First-principles data

## interstitial O near the interface of SiO2 on 4H-SiC(11-20), 1.0 Å into the amorphous SiO2 from interface 2, bonded to 2 Si at charge +2, bonded to 2 Si at charge -2
HSE06 results
remark: one site in one model; one charge is only metastable; its rebonding leaves an atom further out short of a bond; this method missed its lab check; includes rebonding
vertical (-1 → 0) level relative to the valence band maximum of 4H-SiC: 0.02 eV
energy gained by relaxing the defect in charge state 0 from the geometry of charge state -1: 3.16 eV
ΔQ between the relaxed geometries of charge states 0 and -1: 14.3 amu^½ Å

## zircon-type ZrSiO4, N_{O}-N_{O} associate, lowest formation energy configuration for each q
HSE06 results
remark: the pair may not be bound; its two charges lie on unlike sites or axes; not checked against measurements
(0/-2) charge transition level above the VBM at -1.5% hydrostatic volume change: 3.450 eV
(0/-2) charge transition level above the VBM at +1.5% hydrostatic volume change: 3.325 eV
ε(0/-2) − E_VBM at -2% biaxial (001) strain: 3.527 eV
ε(0/-2) − E_VBM at +2% biaxial (001) strain: 3.260 eV
thermodynamic transition level (0/-2) relative to the valence band maximum, uniaxial stress along [100] giving -1% strain, energetically preferred orientation: 3.431 eV
thermodynamic transition level (0/-2) relative to the valence band maximum, uniaxial stress along [100] giving +1% strain, energetically preferred orientation: 3.367 eV

## gas-phase dissociative electron attachment e⁻ + CrCp(CO)2(NO) → CrCp(CO)(NO)⁻ + CO
ωB97M-V//ωB97X-D3(BJ) results
remark: not checked against measurements; the double hybrid and the other functionals disagree; spin-contaminated
thermochemical threshold E_th(0 K): 0.12 eV

## amorphous 2:1:2 indium-gallium-zinc oxide, H atom (neighbours Ga at 1.75 Å (which has 4 O), In at 1.77 Å (4 O); nearest O at 2.40 and 2.52 Å) at interstitial H (charge -1; as H on metal; nearest metals Ga at 1.7 Å, In at 1.8 Å, Zn at 3.0 Å, In at 3.0 Å and Zn at 3.1 Å)
LAK on r2SCAN geometries results
remark: such values missed their lab check, which had only other elements; a learned potential made the glass; usually not the lowest form at this charge; includes a lasting rearrangement of the glass
²H quadrupole coupling constant C_Q: 0.087 MHz
EFG tensor asymmetry: 0.14

## monoclinic ZrO2 [P2_1/c], Ta_{Zr}, μ_tot(q = +1) = 0 μB, μ_tot(q = 0) = 1 μB
HISS results
remark: from an extrapolated curve; such barriers missed their lab check, and real ones can be far lower
classical barrier for electron capture at charge state +1 (configuration-coordinate diagram): 0.00 eV

## a shorted capacitor of polar (Pca21) Hf0.5Zr0.5O2 (001) between Mo(110) electrodes, 8 cation planes thick, ordered alloy, bcc Mo strained to fit the film, abrupt single-domain model, polarization counted from cubic fluorite, with 1/2 O removed and 1/2 N added for each outermost cation at its top interface, at the bottom electrode
TASK on r2SCAN+rVV10 geometries results
remark: the same calculation in r2SCAN+rVV10 missed its lab check; includes any change in the interface's bonding
ΔΦ_B for electrons (P away from electrode − P toward electrode): 0.04 eV

## wurtzite GaN [P63mc], Fe on Ga's site next to O on N's site, charge 0, spin 2, about Cs symmetry, nucleus: N with 3 Ga at 1.90 to 1.92 Å and 1 Fe at 2.07 Å, 2.07 Å from the atom with the most spin
r2SCAN on HSE06 geometries results
¹⁴N quadrupole coupling constant e²qQ/h: -1.03 MHz
net spin within the atom's Voronoi cell: 0.062 electrons

## In-Zn-O in the amorphous phase (In:Zn at. ratio 1:2), O atom (neighbours Zn at 1.98 Å (which has 4 O), Zn at 2.04 Å (4 O), Zn at 2.06 Å (4 O), In at 2.17 Å (6 O)), no defects, quench #7, broadening = 1 eV, energy calibrated to expt. ZnO peak
r2SCAN with a full core hole results
remark: such values missed their lab check; a learned potential made the glass
O K-edge absorption onset at a cross section of 0.25 Mb: 531.90 eV
absorption-weighted mean photon energy ⟨E⟩ at the O K edge from 528 to 548 eV: 538.28 eV
X-ray absorption peak energy E_p (O K edge, 1st of 3 peaks): 533.4 eV
O K-edge NEXAFS peak energy (2nd peak out of 3): 537.2 eV
oxygen K-edge NEXAFS peak position (3rd peak out of 3): 544.2 eV

## a Si dangling bond (backed by two Si and one O) near the interface of Al2O3 on Si(001), 0.6 Å into the Si from interface 2, the lower (001) face of Si against Al2O3, total charge 0, reaction: Si• + HCl → Si-Cl + H
RPBE results
remark: one path at one site in one model; the released atom ends up bonded, not free; an end point may not be fully relaxed; more than one step, with one saddle converged; the path dips below its end; not checked against measurements
reverse activation energy: 1.23 eV

## Pb-substituted perovskite SrTiO3 (2 Pb on Sr sites per 8 formula units), single special quasirandom structure, zero stress, SG Pm, pseudocubic a ≤ b ≤ c, monodomain, 0 K, clamped
PBEsol results
remark: the same calculation in r2SCAN+rVV10 missed its lab check; the cell is polar, so this may be a frozen ferroelectric's response; its symmetry isn't settled; omits the quantum motion that keeps real SrTiO3 non-polar
dielectric constant along a between fields of ±1 MV/cm: 262
induced dipole moment per unit volume along a at 1 MV/cm: 23.09 μC cm⁻²
stored energy density at 1 MV/cm along a: 6.76 J/cm³

## zinc-blende GaAs [F-43m], interstitial Ru, net spin 0 μB at charge +2 and 1 μB at charge +1
HSE06 results
mass-weighted atomic displacement between the relaxed +2 and +1 charge states: 3.04 amu^½ Å
max. atomic displacement, +2/+1: 0.14 angstrom

## α-quartz SiO2 [P3_221], C_{O}-Li_{i} associate, μ_tot(q = 0) = 1 μB, μ_tot(q = -1) = 0 μB
r2SCAN results
remark: this method missed its lab check
(0/-) level relative to the valence band maximum: 3.52 eV
(0/-) level's depth below the conduction band minimum: 3.09 eV

## F on N's site with added H near the interface of Al2O3 on GaN(0001), 6.2 Å into the GaN from interface 1, the Ga face, (0001), of GaN against Al2O3
HSE06 results
remark: one site in one model; its depth differs with its charge; not checked against measurements
H binding energy at fixed charge state q = +2 (free-atom reference, positive = bound): -0.08 eV

## the first transition state in the aqueous cleavage of the Ge-Ge bond of Ge(OH)2F-GeH3 (a cluster model of germanium) by OH⁻, 3 further explicit waters, etchant at 1 mol/L, associative path; at this point: Ge-O forms and 2 H transfers
B3LYP-D4/C-PCM results
Ge–Ge distance to the leaving group: 2.435 angstrom
imaginary frequency (absolute value): 214 cm⁻¹
germanium–oxygen separation along the forming bond: 2.258 angstrom
angle θ between the incipient bond and the bond to the leaving group (LG): 89 degrees

## amorphous 4:1:1 indium-gallium-zinc oxide, O atom (bonded to 2 In and 1 Ga; 1.58 Å from the defect) at interstitial H (charge -1; as a hydroxyl; nearest metals Ga at 2.5 Å, Ga at 2.5 Å, In at 2.6 Å, In at 2.7 Å and In at 2.8 Å)
r2SCAN results
remark: such values missed their lab check; a learned potential made the glass; the structure isn't a minimum in HSE06; metals trap two of the electrons, and in HSE06 such forms are almost never as stable as charge +1
¹⁷O quadrupole coupling constant (C_Q): -3.98 MHz
EFG tensor asymmetry: 0.69

## adsorbate-free Cu (111) facet, O atom (bonded to C and Si; one of 3 alike) of intact adsorbed Si(OEt)4, surface concentration Γ = 0.67 nm⁻²
PBEsol ΔSCF on r2SCAN+rVV10 geometries results
remark: not checked against measurements
core-level O 1s binding-energy shift (relative to O bonded to C and Si in gaseous Si(OEt)4, after adding the adsorbate-free surface's work function): -0.08 eV